Simulation summary

[LDA] Al4RuMo(100) surface [No. 65], 9.0-Å-thick slab: theoretical energy band gap = 0.00 eV
[r²SCAN] SnRh5(010) surface [No. 12], 5.8-Å-thick slab: E_surf = 2.13 J/m^2
[r²SCAN] Hf3Te2 [No. 139], substitutional Re impurity at the Hf site (10-fold site), 1 of 15 replaced (remark: doubtful: it includes the strain energy of another functional's geometry): substitution energy = 0.57 eV
[r²SCAN] Al4Cu2Co(010) surface [No. 8], 4.1-Å-thick slab: net magnetic moment μ = 0.20 Bohr magnetons per atom
[LDA] SnVTi2, (110)-cut slab, with a thickness of about 12 Å, orientation given in the ordered crystal's own axes: N(E) within ~0.2 eV of EF = 1.163 states/eV per atom
[PBEsol] ordered Mg0.6Zn0.3Hg0.1S0.2Te0.8 [No. 8]: CBM effective mass = 0.16 m₀
[PET-MAD-S 1.6 (machine-learned potential)] Sn5Cu10Te13I2 [No. 1], far configuration: binding energy Eb of the defect pair (negative for attraction) = -0.029 eV
[HSE12s] YLaGeSe(11-20) surface [No. 160], 4.2-Å-thick slab: electron affinity χ = 2.91 eV